Computed values

Task: estimate the HSE06-D3(BJ)//r²SCAN+rVV10 result for the reaction Sb2(g) → Sb2* (adsorption of a growth species) on clean InAs (110) facet (A = 1.57 nm² per surface cell) (remark: not checked against measurements).
Answer: adsorbate binding energy Eb (negative if bound) -2.14 eV

Task: estimate the ωB97M-V//r²SCAN+rVV10 result for the reaction InCH3(g) → InCH3* (adsorption of a growth species) on clean GaAs(110) (1.35 nm² cell) (remark: not checked against measurements).
Answer: adsorbate binding energy Eb (negative if bound) -1.70 eV

Task: estimate the r²SCAN+rVV10 on rescaled rev-vdW-DF2 geometries result for the O adatom on the Si-terminated ZrSi2(021) surface (c shortest, b longest, 1.6 O atoms per nm², ground-state site) (remark: the same calculation in rev-vdW-DF2 missed its lab check on pure metals).
Answer: formation energy of adsorbed O from H2O(g) with H2(g) as by-product (negative means exothermic) -1.51 eV

Q: What does rev-vdW-DF2 give for the S adatom on Pt(111) (S at its most stable site, 2.1 atoms/nm²) (remark: this method missed its lab check on pure metals)?
A: The formation energy of adsorbed S from H2S(g) with H2(g) as by-product (negative means exothermic) is -2.08 eV.

Q: What does HSE06-D3(BJ) on r²SCAN+rVV10 geometries give for one Xe atom on free-standing monolayer h-BN with a 16-atom hole (four rings, fused as in pyrene) whose 10 rim atoms each carry one H (the relaxed defect's two sides differ, and one is called the upper) (remark: r2SCAN+rVV10 missed its lab check on the few such cases measured)?
A: The upper-side physisorption energy E_ads, negative for binding is -0.212 eV.

Q: What does rev-vdW-DF2 give for the O adatom on W(100) (O at its most stable site, 1.2 atoms/nm²) (remark: this method missed its lab check on pure metals)?
A: The formation energy of adsorbed O from H2O(g) with H2(g) as by-product (negative means exothermic) is -1.80 eV.

Task: estimate the HSE06-D3(BJ) on r²SCAN+rVV10 geometries result for one H2 molecule on free-standing graphene with a trivacancy (remark: r2SCAN+rVV10 missed its lab check on the few such cases measured; the molecule can also react with the sheet).
Answer: physisorption energy E_phys (negative if exothermic) -0.062 eV